transition-state theory on r2SCAN+rVV10 run on amorphous SiOCN (hydrogen content 11 at.%, cell composition Si₄₀O₄₀N₁₈C₁₀H₁₄), reaction Si-C + HF → Si-F + H-C of one molecule with one Si-C bond, at one 1.98 Å bond picked for a low transition state, with the attacked Si bonded to 2 O, 1 N and 1 C, and the leaving C to 2 H and 2 Si at angles of 97°, 109° and 140° to the bond (remark: not checked against measurements; the glass is a bond-switching model; no tunnelling or back reaction) finished: decadic logarithm of the kinetic prefactor in s⁻¹ with the zero-point vibrational term at 25 °C = 14.2, log10 of the first-order rate constant in s⁻¹ at 400 °C for a molecule adjacent to the bond = 4.9, lg r at 400 °C (reaction frequency r per bond in s⁻¹, gas uptake equilibrated at 1 bar) = 2.3, decadic logarithm of the kinetic prefactor in s⁻¹ with the zero-point vibrational term at 400 °C = 13.2, log10 of the first-order rate constant in s⁻¹ at 900 °C for a molecule adjacent to the bond = 8.2, lg r at 900 °C (reaction frequency r per bond in s⁻¹, gas uptake equilibrated at 1 bar) = 3.9
transition-state theory on r2SCAN+rVV10 run on a-SiCN:H with 21 at.% H (modeled as Si₄₆N₃₂C₂₆H₂₈), reaction Si-H + NH3 → Si-NH2 + H2 of one molecule with one Si-H bond, at one 1.49 Å bond picked for a low product, with the attacked Si bonded to 1 H, 2 N and 1 C, and the leaving H to 1 Si (remark: not checked against measurements; the glass is a bond-switching model; no tunnelling or back reaction) finished: decadic logarithm of the kinetic prefactor in s⁻¹ with the zero-point vibrational term at 25 °C = 13.7, decadic logarithm of the kinetic prefactor in s⁻¹ with the zero-point vibrational term at 400 °C = 12.4, decadic logarithm of the kinetic prefactor in s⁻¹ with the zero-point vibrational term at 900 °C = 12.0
transition-state theory on r2SCAN+rVV10 run on amorphous carbon-doped silicon oxide (SiCOH) with a methyl/Si molar ratio of one third (represented by Si₃₀C₁₀O₅₅H₃₀), reaction Si-CH3 + HF → Si-F + CH4 of one molecule with one Si-CH3 bond, at one 1.83 Å bond picked for a low product, with the attacked Si bonded to 3 O and 1 C, and the leaving C to 3 H and 1 Si at angles of 110°, 111° and 112° to the bond (remark: not checked against measurements; the glass is a bond-switching model; no tunnelling or back reaction) finished: decadic logarithm of the kinetic prefactor in s⁻¹ with the zero-point vibrational term at 900 °C = 13.0
transition-state theory on r2SCAN+rVV10 run on hydrogenated amorphous silicon carbide (SiC:H) with 42% H (modelled as Si40C44H60), reaction Si-H + HCl → Si-Cl + H2 of one molecule with one Si-H bond, at one 1.48 Å bond picked as typical, with the attacked Si bonded to H at 1.48, C at 1.85, C at 1.87 and C at 1.89 Å, and the leaving H to 1 Si (remark: not checked against measurements; the glass is a bond-switching model; no tunnelling or back reaction) finished: decadic logarithm of the kinetic prefactor in s⁻¹ with the zero-point vibrational term at 25 °C = 12.4, log10 of the first-order rate constant in s⁻¹ at 400 °C for a molecule adjacent to the bond = 0.2, lg r at 400 °C (reaction frequency r per bond in s⁻¹, gas uptake equilibrated at 1 bar) = -7.7, decadic logarithm of the kinetic prefactor in s⁻¹ with the zero-point vibrational term at 400 °C = 12.5, log10 of the first-order rate constant in s⁻¹ at 900 °C for a molecule adjacent to the bond = 5.5, lg r at 900 °C (reaction frequency r per bond in s⁻¹, gas uptake equilibrated at 1 bar) = -2.0